Computed values

At the DFT (r2SCAN) level, interstitial H near the interface of SiO2 on Si(001) (model 2) (1.9 Å into the Si from interface 2, bonded to 2 Si at charge +1, bonded to 1 Si at charge -1) (remark: one site in one model; the same calculation in HSE06 missed its lab check) shows a thermodynamic transition level ε(+1/0) relative to the Si valence band maximum of 0.32 eV and a thermodynamic transition level ε(0/-1) relative to the Si valence band maximum of 0.58 eV.

According to HISS, a vacant O site near the interface of the HfO₂/SiO₂ stack on the (001) face of Si (0.1 Å into the amorphous HfO2 from interface 2, the first interface of SiO2 with HfO2, at a site bonded to 2 Hf + 1 Si) (remark: one site in one model; the glass itself may hold the carrier; a nearby site is lower; a lower state of another sort isn't counted; the defect moves or rebonds away from this site; includes a wider rearrangement of the stack; not converged with the cell's size; a lower structure may be missing; the same calculation in HSE06 missed its lab check) has a thermodynamic transition level ε(+2/0) relative to the Si valence band maximum of 1.23 eV.